{"compound": "Mo2RuNi", "space_group": "No. 25", "method": "BLYP", "atomic volume [Å³ per atom]": 15}
{"compound": "TaRhCoZn", "space_group": "No. 119", "method": "MACE-MPA-0 (machine-learned potential)", "incompressibility [GPa]": 223}